1. tetragonal copper dialuminide in #140, Si substitutional on Cu: r²SCAN Bader charge on Si -2.13 e, magnetic moment on the Si atom 0.0 μ_B, defect relaxation volume 4.2 Å3, closest Si-Cu contact 2.35 Å, closest Si-Al contact 2.64 Å
2. adsorbate-free Si(100) with buckled Si-Si dimers in a p(2×2) arrangement, Cl atom (bonded to Si of the surface; one of 3 alike) of reacted NbCl5 (split into Cl2Nb (on Si) and 3 × Cl (on Si)), θ = 0.85 nm⁻²: r2SCAN on r2SCAN+rVV10 geometries (remark: other products may be lower) ground-state partial charge on Cl from Bader analysis -0.75 e, Bader charge on Cl in the core-hole state, including the charge of the hole -0.03 e, ΔN_Bader of the adsorbate (core-hole state minus ground state, overestimates charge transfer) 0.18, max–min spread in initial-state Cl 2p3/2 chemical shifts among like atoms 0.32 eV
3. amorphous InGaZnO₄, O atom (bonded to 1 In and 3 Zn; 3.53 Å from the defect) at an O vacancy holding one H (charge -1; as H on metal; the missing O was bonded to 3 In and 1 Zn; nearest metals Zn at 1.6 Å, In at 2.0 Å, In at 2.3 Å, In at 2.5 Å and Ga at 3.6 Å): r²SCAN (remark: such values missed their lab check; a learned potential made the glass; metals trap two of the electrons, and in HSE06 such forms are almost never as stable as charge +1) ¹⁷O quadrupolar coupling constant C_Q 3.11 MHz, EFG tensor asymmetry 0.61
4. cubic aluminium in #225, freestanding nanowire (growth direction [111], diameter 0.95 nm), temperature 300 K, axial current flow, 31 atoms in the 1D unit cell: RPBE on rescaled r2SCAN geometries (remark: not checked against measurements) conductance in the ballistic limit (Fermi energy shifted by -0.2 eV) 6.93 G₀, conductance in the ballistic limit (Fermi energy shifted by -0.1 eV) 7.09 G₀, conductance in the ballistic limit (Fermi energy shifted by +0.1 eV) 10.6 G₀, conductance in the ballistic limit (Fermi energy shifted by +0.2 eV) 8.14 G₀
5. monoclinic hafnium(IV) oxide, H in an interstitial position complexed with a Sc substitutional on Hf, total magnetization (μB): 1 for q = -1, 0 for q = -2: HISS (remark: one charge is never the lowest (negative U); the pair isn't bound at some charges; the host also self-traps holes; such values missed their lab check) E_em for hole capture at q = -2 (vertical, if radiative) 1.63 eV
6. Mo(CO)₂* → Mo(CO)* + CO* on Mo(110): harmonic transition-state theory on r2SCAN+rVV10//rev-vdW-DF2 (remark: the same calculation in rev-vdW-DF2 missed its lab check on barriers; an earlier saddle may be higher; the saddle is mainly another motion than the bond's breaking) log10 k_fwd (s⁻¹) at 200 °C 8.2, log10 k_fwd (s⁻¹) at 300 °C 9.3, log10 k_fwd (s⁻¹) at 400 °C 9.9, log10 of the reverse rate coefficient in s⁻¹ per surface site at 300 °C, for unit coverages of the reacting species 13.1
7. amorphous Al2O3, reaction Al-O + CH3OH → Al-OCH3 + H-O of one molecule with one Al-O bond, at one 1.91 Å bond picked as typical, with the attacked Al bonded to 5 O, and the leaving O to 4 Al at angles of 91°, 92° and 156° to the bond: PBE0-D3(BJ) on r2SCAN+rVV10 geometries (remark: a learned potential made the glass; the attacked bond doesn't fully break) theoretical electronic gap of the cell at k = 0 in the transition state (TS) 6.16 eV, theoretical supercell band gap at Γ in the product state 5.94 eV
8. initially bare ZrO₂(1̄11) (monoclinic phase) + 6.8 HF/nm² adsorbed, removal of one surface atom as ZrF4(g), 1.33 nm² supercell: rev-vdW-DF2//r2SCAN+rVV10 (remark: not checked against measurements; a rebuilt layer, which a real surface needn't reach; an upper bound) energy required for removal at the least strongly held site found, any ligands being taken from the surface 5.92 eV
9. gallium–xenon neutral-atom pair in isolation, pair potential normalized to the Coulomb repulsion of the bare nuclei, lowest electronic state obtained: scalar-relativistic r2SCAN (remark: not checked against measurements) screening function χ at an internuclear separation of 0.7 Å 0.0233, screening function χ at an internuclear separation of 0.8 Å 0.0162, screening function χ at an internuclear separation of 0.9 Å 0.0112, screening function χ at an internuclear separation of 1 Å 0.00785, screening function χ at an internuclear separation of 1.1 Å 0.00564, screening function χ at an internuclear separation of 1.2 Å 0.00415
10. gas-phase dissociation Ru(CO)3(CNMe)⁺ → Ru(CO)2(CNMe) + CO⁺, CNMe: methyl isocyanide: ωB97M-V//ωB97X-D3(BJ) (remark: not checked against measurements; far from the other functionals) ΔE_diss(0 K) 9.52 eV
11. the aqueous conversion of [MoO(NH3)(OH)3(H2O)] (distorted octahedral, doublet) to [MoO(NH3)(OH)3] (trigonal bipyramidal, doublet), balanced by liquid water: LC-ωPBE-D3(BJ)/SMD//B3LYP-D4 with no outer waters (remark: not checked against measurements) standard Gibbs energy change (ΔG°, 25 °C) -7.7 kJ/mol
12. otherwise uncovered (110) surface of AlAs, reaction CH3* → CH3(g) (desorption of a radical) at a surface Al atom, next to an unterminated As atom, 1.36 nm² supercell: r2SCAN+rVV10 (remark: not checked against measurements) calculated desorption energy 1.50 eV
13. wurtzite ZnO with Na on 25% of the cation sites and Ga on 25% of the cation sites, stress-free, one quasi-random Zn24Na12Ga12O48 cell, single domain: HSE (remark: not checked against measurements) piezoelectric coefficient e33 1.13 C/m2, piezoelectric coefficient e31 -0.37 C/m2, piezoelectric coefficient e15 -0.30 C/m2, thin-film piezoelectric stress constant e31,f (clamped) -0.90 C/m2
14. the reaction TaHI4* → TaI4* + H* on Al-terminated Al3Ta(110): harmonic transition-state theory on RPBE//rev-vdW-DF2 log10 k_fwd (s⁻¹) at 200 °C 7.6, log10 k_fwd (s⁻¹) at 300 °C 8.5, log10 k_fwd (s⁻¹) at 400 °C 9.1, log10 of the reverse rate coefficient in s⁻¹ per surface site at 300 °C, for unit coverages of the reacting species 9.4
15. SrTiO₃ (perovskite, 8 f.u. cell, 1 Na in place of Sr, 1 F in place of O), Cm symmetry, lowest in energy of the configurations tested, zero-stress cell, axes a_pc ≤ b_pc ≤ c_pc, single domain at constant strain and 0 K: DFT-LDA (remark: the same calculation in r2SCAN+rVV10 missed its lab check; a very soft mode makes the permittivity uncertain along one axis; functionals disagree over twofold along one direction; the cell is polar, so this may be a frozen ferroelectric's response; omits the quantum motion that keeps real SrTiO3 non-polar) average static permittivity ⟨ε_s⟩ 329, static dielectric tensor component ε_aa 670, static permittivity ε_b 159, ε_c(0) 159
16. intralayer Fe interstitial in free-standing monolayer 2H-MoS₂: HSE (remark: the same atoms are lower as another defect; not checked against measurements) binding energy of the free neutral atom to the sheet (positive if bound) -2.36 eV